DFT results

LDA run on GaAlN₂ (space group R3m) finished: computed lowest direct band-gap energy E_dir = 2.751 eV
PBEsol run on SiGe₅N₈ (space group Pm), neutral missing Ge atom (V_Ge) (site 1 of 5), calculated in a cell of 28 atoms (remark: doubtful: the moment doesn't fit the electron count, so bands are partly filled on this k-mesh) finished: cell spin magnetic moment = 3.671 μ_B, largest local magnetic moment (spin contribution) = 0.698 μ_B
PBEsol+D3 run on covellite CuS (space group P63/mmc), Ag substituting for Cu (3-fold site), 4.17% Ag finished: density of electronic states g(E) within roughly 0.4 eV on either side of the Fermi level = 0.304 states/eV per atom
r2SCAN run on Si₂GeO₆ (space group C222) (remark: doubtful: the cell and its end members may not have kept one structure) finished: excess enthalpy over a mechanical mixture of P6222 SiO₂ and P6222 GeO₂ = 3.115 meV atom⁻¹